Calculated properties

[GGA-PBEsol] W5VN6 (space group P3m1, No. 156): DOS near EF (about ±0.4 eV) = 0.689 states/eV per atom
[r²SCAN] PtIn2 (space group I4/mcm, No. 140): DOS near EF (about ±0.4 eV) = 0.381 states/eV per atom
[optB88-vdW] ScIn2SiTe2 (space group C2/c), at 1 GPa: DOS near EF (about ±0.4 eV) = 0.366 states/eV per atom
[HSE] Nb6Cu7 (space group R-3m): DOS near EF (about ±0.4 eV) = 0.695 states/eV per atom, isotropic shear modulus μ (Hill approximation) = 66.18 GPa, Hill Young's modulus EH = 175.3 GPa, stiffness matrix element C11 = 254.6 GPa, stiffness matrix element C12 = 136.3 GPa, stiffness matrix element C13 = 109.0 GPa
[GGA-PBEsol] Ti3TaNb2GeSi2 (space group Amm2, No. 38): DOS near EF (about ±0.4 eV) = 0.779 states/eV per atom
[GGA-PBEsol] MnGaGe (space group P4/nmm, No. 129), AFM stacking of FM (100) layers: DOS near EF (about ±0.4 eV) = 0.757 states/eV per atom, maximum site-projected spin moment = 2.253 μ_B, energy relative to the FM-initialized state = 132.1 meV per Mn atom [measured: MnGaGe (Cu2Sb type, P4/nmm): ordered moment = 1.66 μB (for Mn, M(I) site)]
[TASK] CaCoNiSi2 (space group I-4m2, No. 119): DOS near EF (about ±0.4 eV) = 0.591 states/eV per atom
[WC] Au8Zn2Sn (space group C2/m, No. 12): DOS near EF (about ±0.4 eV) = 0.267 states/eV per atom
[HSE] Sc2Co9Ga (space group P4/mmm, No. 123): DOS near EF (about ±0.4 eV) = 0.220 states/eV per atom, spin polarisation near the Fermi level = 42.67 %, maximum site-projected spin moment = 2.191 μ_B
[r²SCAN] Ti4Ru2NiAl9 (space group P4mm, No. 99), uniaxial strain ∥ [001]: +3%: DOS near EF (about ±0.4 eV) = 0.641 states/eV per atom, energy difference ΔE with respect to the unstrained lattice = 4.690 meV per atom, σ (uniaxial, tension positive) = 3.731 GPa
[MS1] ZrTi6Sn4 (space group R-3m, No. 166), +1% (0001) biaxial strain: DOS near EF (about ±0.4 eV) = 1.005 states/eV per atom
[GGA-PBEsol] Ti4CdAg (space group Pmmn, No. 59): DOS near EF (about ±0.4 eV) = 0.843 states/eV per atom, isotropic shear modulus μ (Hill approximation) = 41.52 GPa, Hill Young's modulus EH = 110.9 GPa, Hill-averaged Poisson ratio = 0.335, isotropic aggregate VP = 5.008 km/s, transverse wave speed cT in a polycrystalline solid = 2.495 km/s